Simulation summary

* wurtzite gallium nitride (P6_3mc, no. 186), N self-interstitial complexed with Ga-site Mn, charge -1, spin 2, about Cs symmetry, nucleus: Ga with 4 N at 1.92 to 1.96 Å, 3.07 Å from the atom with the most spin, mean of 2 alike: DFT-HSE06 (remark: the isotropic part lacks core polarization) ⁶⁹Ga principal hyperfine coupling constant (smallest in magnitude) 6.93 MHz, gallium-69 hyperfine parameter along the principal axis of second-strongest coupling 7.65 MHz, largest-magnitude principal value of the ⁶⁹Ga hyperfine tensor 9.60 MHz